{"compound": "surface reaction MoO2_ads → MoO_ads + O_ads on Mo(110) with 7.1 × 10¹⁴ cm⁻² of preadsorbed C", "system": "supercell area of 1.12 nm²", "method": "harmonic transition-state theory on optB88-vdW//rev-vdW-DF2", "remark": "the same calculation in rev-vdW-DF2 missed its lab check on clean surfaces' barriers; the surface itself rearranges; the layer rearranges into a higher form than its reference, and a lower one may exist; the layer rearranges into a lower form than its reference; the layer has a lower arrangement that the search missed; the search may have missed a lower arrangement of the layer; may include a further rebuilding of the surface", "log10 of the reverse rate constant in s⁻¹ at 300 °C, per site at unit coverages": -4.8}
{"compound": "the reaction Ir(cyclo[CCH2CH2CHCHCH2CH2CH])(EtCp)* → Ir(EtCp)* + cyclo[CCH2CH2CHCHCH2CH2CH]* on Ir(100)", "method": "harmonic transition-state theory on RPBE//rev-vdW-DF2", "remark": "the saddle has no imaginary mode on a rigid slab; the barrier may be too low, as DFT didn't follow the whole path", "log10 of the reverse rate constant in s⁻¹ at 300 °C, per site at unit coverages": -5.6}
{"compound": "reaction SiH2I2* → SiHI2* + H* on Si-terminated PtSi(011) (axes b < a < c) precovered with 3.8 CH3 per nm²", "system": "supercell area of 1.58 nm²", "method": "harmonic transition-state theory on RPBE//rev-vdW-DF2", "log10 of the reverse rate constant in s⁻¹ at 300 °C, per site at unit coverages": 1.0}
{"compound": "reaction (Cp)* → cyclo[CCHCHCHCH]* + H* on Ni-terminated δ-Ni2Si(100) (axes b < a < c) precovered with 15.3 Si per nm²", "system": "supercell area of 1.05 nm²", "method": "harmonic transition-state theory on rev-vdW-DF2", "remark": "this method missed its lab check on clean surfaces' barriers; the barrier may be too high, as the path starts above the reactants' lowest state", "log10 of the reverse rate constant in s⁻¹ at 300 °C, per site at unit coverages": 0.9}
{"compound": "reaction Hf(NH3)CpCl3* → HfCpCl3* + NH3* on Hf/N-terminated HfN(100)", "method": "harmonic transition-state theory on r2SCAN+rVV10//rev-vdW-DF2", "remark": "the same calculation in rev-vdW-DF2 missed its lab check on barriers; the barrier may be far too high, as the path may not begin at the reactant's lowest pose", "log10 of the reverse rate constant in s⁻¹ at 300 °C, per site at unit coverages": 3.0}
{"compound": "elementary step Si2H6(ads) → SiH3SiH2(ads) + H(ads) on NiSi(111) terminated by both Ni and Si, at a 1-dimethylamino-2-propoxide precoverage of 1.9 nm⁻²", "system": "1.54 nm² cell, dmap: 1-dimethylamino-2-propoxide", "method": "harmonic transition-state theory on r2SCAN+rVV10//rev-vdW-DF2", "remark": "the same calculation in rev-vdW-DF2 missed its lab check on clean surfaces' barriers; the layer rearranges into a lower form than its reference; the layer has a lower arrangement that the search missed; the surface itself rearranges", "log10 of the reverse rate constant in s⁻¹ at 300 °C, per site at unit coverages": 2.3}
{"compound": "the reaction SiH2I2* → SiHI2* + H* on Si-terminated tetragonal MoSi2(112) precovered with 4.0 PF3 per nm²", "system": "1.24 nm² cell", "method": "harmonic transition-state theory on RPBE//rev-vdW-DF2", "remark": "the surface itself rearranges; the layer rearranges into a lower form than its reference; an adsorbed state may be short-lived; the layer has a lower arrangement that the search missed; the search may have missed a lower arrangement of the layer; only an estimate, as no saddle converged; may be too fast, as any rise to the separated fragments isn't counted", "log10 of the reverse rate constant in s⁻¹ at 300 °C, per site at unit coverages": -3.4}
{"compound": "HCOOH* → CHOH* + O* on Ru(0001) with 1.3 chd per nm²", "system": "1.59 nm² cell, chd: 1,3-cyclohexadiene", "method": "harmonic transition-state theory on optB88-vdW//rev-vdW-DF2", "remark": "the same calculation in rev-vdW-DF2 missed its lab check on clean surfaces' barriers; an adsorbed state may be short-lived; the search may have missed a lower arrangement of the layer", "log10 of the reverse rate constant in s⁻¹ at 300 °C, per site at unit coverages": 2.3}
{"compound": "the reaction Zr(C2H5)CpCl2* → ZrCpCl2* + C2H5* on Al-terminated D023-ZrAl3(110)", "method": "harmonic transition-state theory on RPBE//rev-vdW-DF2", "log10 of the reverse rate constant in s⁻¹ at 300 °C, per site at unit coverages": 4.5}
{"compound": "Si3H8* → SiH3SiH2* + SiH3* over CsCl-type RuSi(110) terminated by Ru and Si, Si precoverage 14.4 nm⁻²", "system": "supercell area of 0.97 nm²", "method": "harmonic transition-state theory on RPBE//rev-vdW-DF2", "remark": "the surface itself rearranges", "log10 of the reverse rate constant in s⁻¹ at 300 °C, per site at unit coverages": -5.3}
{"compound": "the reaction HI* + O* → OH* + I* on Al-terminated NiAl(100)", "method": "harmonic transition-state theory on r2SCAN+rVV10//rev-vdW-DF2", "remark": "the same calculation in rev-vdW-DF2 missed its lab check on barriers; probably too high; no saddle, as the path falls straight to the products", "log10 of the reverse rate constant in s⁻¹ at 300 °C, per site at unit coverages": -4.8}
{"compound": "AlH(CH3)2* → AlH(CH3)* + CH3* over Al3Sc(111) terminated by Al and Sc, N(CH3)2 precoverage 4.3 nm⁻²", "system": "supercell area of 1.16 nm²", "method": "harmonic transition-state theory on r2SCAN+rVV10//rev-vdW-DF2", "remark": "the same calculation in rev-vdW-DF2 missed its lab check on clean surfaces' barriers; the layer rearranges into a higher form than its reference, and a lower one may exist; the barrier may be far too high, as the path may not begin at the reactant's lowest pose; the surface itself rearranges", "log10 of the reverse rate constant in s⁻¹ at 300 °C, per site at unit coverages": 0.8}
{"compound": "CCCCC* dissociation into CCCC* and C* on the Al/Co-terminated CoAl(110) surface", "method": "harmonic transition-state theory on optB88-vdW//rev-vdW-DF2", "remark": "the same calculation in rev-vdW-DF2 missed its lab check on barriers", "log10 of the reverse rate constant in s⁻¹ at 300 °C, per site at unit coverages": -1.9}
{"compound": "bond-breaking step that turns adsorbed Al(CH3)2ClF into adsorbed Al(CH3)2F plus chlorine adatom on Al/Ru-terminated RuAl(110)", "method": "harmonic transition-state theory on rev-vdW-DF2", "remark": "this method missed its lab check on barriers", "log10 of the reverse rate constant in s⁻¹ at 300 °C, per site at unit coverages": 8.1}
{"compound": "the reaction Al(CH3)2(Cp)* → Al(CH3)2* + (Cp)* on Al-terminated Ni2Al3(10-11)", "method": "harmonic transition-state theory on optB88-vdW//rev-vdW-DF2", "remark": "the same calculation in rev-vdW-DF2 missed its lab check on barriers", "log10 of the reverse rate constant in s⁻¹ at 300 °C, per site at unit coverages": 8.9, "log10 of the probability of reaction per surface impingement from the gas at 300 °C": 0.0}
{"compound": "the reaction SiH* → H* + Si* on Si-terminated Mo3Si(110) precovered with 14.8 Si per nm²", "system": "1.35 nm² cell", "method": "harmonic transition-state theory on RPBE//rev-vdW-DF2", "remark": "the surface itself rearranges; the layer has a lower arrangement that the search missed", "log10 of the reverse rate constant in s⁻¹ at 300 °C, per site at unit coverages": 7.0}
{"compound": "reaction of adsorbed NH3 with adsorbed fluorine to form adsorbed NH2 and adsorbed HF on Al/Cu-terminated η2-CuAl(001), with cell axes ordered b < c < a", "method": "harmonic transition-state theory on optB88-vdW//rev-vdW-DF2", "remark": "the same calculation in rev-vdW-DF2 missed its lab check on barriers", "log10 of the reverse rate constant in s⁻¹ at 300 °C, per site at unit coverages": 9.3}
{"compound": "the reaction Cu(dmap)2* → Cu(dmap)* + dmap* on Al-terminated θ-CuAl2(001) precovered with 10.9 O per nm²", "system": "1.83 nm² cell, dmap: 1-dimethylamino-2-propoxide", "method": "harmonic transition-state theory on optB88-vdW//rev-vdW-DF2", "remark": "the same calculation in rev-vdW-DF2 missed its lab check on clean surfaces' barriers; the surface itself rearranges; the layer rearranges into a lower form than its reference; the layer has a lower arrangement that the search missed; the layer rearranges into a higher form than its reference, and a lower one may exist", "log10 of the reverse rate constant in s⁻¹ at 300 °C, per site at unit coverages": -12.6}
{"compound": "the reaction Pt(MeCp)(CH3)3* + O* → Pt(MeCp)(CH2)(CH3)2* + OH* on Pt(111)", "method": "harmonic transition-state theory on optB88-vdW//rev-vdW-DF2", "remark": "the same calculation in rev-vdW-DF2 missed its lab check on barriers; an adsorbate's ring lies on the surface, and has nearly left its metal", "log10 of the reverse rate constant in s⁻¹ at 300 °C, per site at unit coverages": -8.6}
{"compound": "the reaction SiHBr2* → SiBr2* + H* on Sc/Si-terminated ScSi(010) (axes c < a < b)", "method": "harmonic transition-state theory on RPBE//rev-vdW-DF2", "remark": "only an estimate, as no saddle converged", "log10 of the reverse rate constant in s⁻¹ at 300 °C, per site at unit coverages": 8.6}
{"compound": "SiHCl3* → SiHCl2* + Cl* on the Si-terminated CoSi2(111) surface with 1.3 iPr-amd/nm² preadsorbed", "system": "1.49 nm² cell, iPr-amd: N,N'-diisopropylacetamidinate", "method": "harmonic transition-state theory on RPBE//rev-vdW-DF2", "log10 of the reverse rate constant in s⁻¹ at 300 °C, per site at unit coverages": -4.1, "log10(s_r) at 300 °C, with s_r the reactive sticking coefficient without blocking by the layer": -25.1}
{"compound": "the reaction Ti(CH3)2Cp2* → Ti(CH2)(CH3)Cp2* + H* on Si/Ti-terminated C54-TiSi2(131) (axes a < b < c)", "method": "harmonic transition-state theory on optB88-vdW//rev-vdW-DF2", "remark": "the same calculation in rev-vdW-DF2 missed its lab check on barriers; an adsorbate's ring lies on the surface, and has nearly left its metal; the barrier may be too low, as DFT didn't follow the whole path", "log10 of the reverse rate constant in s⁻¹ at 300 °C, per site at unit coverages": 7.1}
{"compound": "Si2H6* → SiH3SiH2* + H* on Si-precovered Co/Si-terminated CoSi(100) (13.7 Si/nm²)", "system": "supercell area of 1.17 nm²", "method": "harmonic transition-state theory on RPBE//rev-vdW-DF2", "log10 of the reverse rate constant in s⁻¹ at 300 °C, per site at unit coverages": -2.8, "log10 of the probability of reaction per surface impingement from the gas at 300 °C": -9.9}
{"compound": "reaction Rh(MeCp)(chd)* + H* → Rh(chd)* + MeCpH* on Rh(100)", "system": "MeCpH: 1-methylcyclopentadiene, chd: 1,3-cyclohexadiene", "method": "harmonic transition-state theory on r2SCAN+rVV10//rev-vdW-DF2", "remark": "the same calculation in rev-vdW-DF2 missed its lab check on barriers; the path may rise further; only an estimate, as no saddle converged", "log10 of the reverse rate constant in s⁻¹ at 300 °C, per site at unit coverages": -7.7}